Calculated properties

[HSE06 ΔSCF on r²SCAN+rVV10 geometries] low-cristobalite SiO2 (101) facet terminated by single silanols at 4.9/nm², surface O atom (bonded to 2 Si; 1.3 Å below the surface's top heavy atom; one of 4 alike) (remark: its lab check passed, but had no case like this): O 1s BE (vs. E_vac, one-point calibration to experiment) = 538.11 eV, O 1s core-level shift with respect to the substrate line = 0.16 eV